Simulation summary

Crystal & Case & Functional & Remark & Segregation energy relative to the middle of the film (negative if favorable) [eV per N] \\
\hline
free-standing Hf₀.₅Zr₀.₅O₂ slab (parent phase: polar orthorhombic Pca21, orientation: (100), cation layers: 6) & polar axis c, Hf and Zr in alternate planes, 1×2 cell, bare, doped with 1 N for O and 1 F for O per 51 Å² cell, dopants in the outermost cation layer at the face with the lower vacuum level before doping & r²SCAN on r²SCAN+rVV10 geometries & the same calculation in r2SCAN+rVV10 missed its lab check; the doped film is only metastable; the doped film is only metastable with the dopants in the middle & -0.801 \\